First-principles data

crystal; symmetry; case; theory; remark; surface energy γ [J/m²]
tetragonal Zn2HfSc; P4/mmm; (110) surface, 6.9 Å slab; DFT-HSE06; doubtful: it includes the strain energy of another functional's geometry; 1.66
rhombohedral Cu2NiPd; R-3m; (10-10) surface, 6.0 Å slab; DFT-PBEsol; -; 1.99
tetragonal Ag5Pd4; I4/mmm; (001) surface, 4.0 Å slab; r²SCAN+D3(BJ); -; 1.71
HfTa4C5; I4/mmm; (001) surface, 11.2 Å film; DFT-PBEsol; -; 1.89
tetragonal PdMnNb2; P4/mmm; (110) surface, 4.1 Å slab; DFT-r2SCAN; -; 2.20
tetragonal MoW2; I4/mmm; (110) surface, 11.1 Å slab; DFT-HSE06; doubtful: it includes the strain energy of another functional's geometry; 3.64
orthorhombic Sn2SrSe3; Pmc21; (010) surface, 11.0 Å slab; DFT-HSE06; -; 0.24
CaZn; Pm-3m; (110) surface, 20.4 Å film; optB86b-vdW; doubtful: it includes the strain energy of another functional's geometry; 0.80
monoclinic LuHOSe; P21/m; (010) surface, 5.8 Å slab; AM05; doubtful: it includes the strain energy of another functional's geometry; 0.78
monoclinic Sn3InAg; C2/m; (001) surface, 5.8 Å slab; DFT-r2SCAN; -; 0.34
hexagonal AlMn4C2As; P-6m2; (11-20) surface, 7.3 Å slab; DFT-r2SCAN; doubtful; 1.60
tetragonal Ga2MgTe4; I-42m; (101) surface, 10.7 Å slab; DFT-r2SCAN; -; 0.33
KAgF5; C2/m; (100) surface, 12.7 Å film; DFT-PBEsol; -; 0.11
tetragonal Ti3Se; I-4; (110) surface, 14.2 Å slab; DFT-PBEsol; -; 1.69
trigonal ZnPd6La2; P-3m1; (10-10) surface, 9.9 Å slab; DFT-PBEsol; -; 1.48
PuSb; Fm-3m; (110) surface, 10.9 Å film; DFT-r2SCAN; doubtful: the cell isn't fully relaxed; 1.01
W3Mo; I4/mmm; (100) surface, 11.1 Å film; DFT-HSE06; doubtful: it includes the strain energy of another functional's geometry; 3.68
hexagonal TiPo; P63/mmc; (10-10) surface, 9.7 Å slab; N12; doubtful: it includes the strain energy of another functional's geometry; 0.54
rhombohedral ZrMgO3; R-3; (11-20) surface, 10.7 Å slab; rigid-ion Morse (force field); -; 2.12
SrCu4Sn2; I4/mcm; (101) surface, 5.6 Å film; DFT-HSE06; doubtful: it includes the strain energy of another functional's geometry; 0.92
monoclinic Ir5Fe; Cm; (010) surface, 4.1 Å slab; MACE-MPA-0 (machine-learned potential); -; 2.69
rhombohedral Hf2S3; R-3; (11-20) surface, 12.1 Å slab; HISS; doubtful: it includes the strain energy of another functional's geometry; 0.85
tetragonal AuLa2Ge; P4/mmm; (110) surface, 7.7 Å slab; BEEF-vdW; doubtful: it includes the strain energy of another functional's geometry; 0.73
trigonal ScKSe2; P-3m1; (11-20) surface, 13.7 Å slab; LAK; doubtful: it includes the strain energy of another functional's geometry; 0.56
tetragonal PtSrGe3; I4mm; (100) surface, 6.7 Å slab; DFT-r2SCAN; -; 0.81
tetragonal HfCuP2; P4/nmm; (100) surface, 10.6 Å slab; HSEsol; doubtful: it includes the strain energy of another functional's geometry; 1.63
tetragonal Zr2Mn2CGe2; I4/mmm; (100) surface, 3.8 Å slab; DFT-HSE06; doubtful: it includes the strain energy of another functional's geometry; 1.61
tetragonal ZnHfMg; P4/nmm; (100) surface, 8.0 Å slab; rev-vdW-DF2; doubtful: it includes the strain energy of another functional's geometry; 1.45
orthorhombic Cu2SiS3; Cmc21; (100) surface, 10.8 Å slab; DFT (LDA); doubtful: it includes the strain energy of another functional's geometry; 0.35
orthorhombic CdSrBaAs2; Cmc21; (100) surface, 4.5 Å slab; PET-OMat-S (machine-learned potential); -; 0.57
Au4Ag3Sn2; C2/m; (100) surface, 8.7 Å film; SG4; doubtful: it includes the strain energy of another functional's geometry; 0.85
Li2S; Pnma; (010) surface, 7.5 Å film; DFT-PBEsol; -; 0.60